First-principles data

r2SCAN+rVV10 predicts that Li substituting for Si in α-quartz SiO2 in P3221 (16.7% Li) (remark: doubtful: the cells may differ in a second way, such as a distortion that only some of them made, so their differences needn't come from the stated change) has a computed largest E$_g$ near the Fermi energy of 4.168 eV and a computed E$_{gap}$ (HOMO-LUMO) of 0.000 eV. In the lab, undoped SiO2 (quartz, P3121) shows a band gap of 9.0 eV (approximate).
DFT-r2SCAN gives Ir$_2$Ni$_3$ in R-3m, no. 166 (remark: doubtful: two programs disagree under PBEsol) a magnetic moment per atom of 0.7 Bohr magnetons per atom.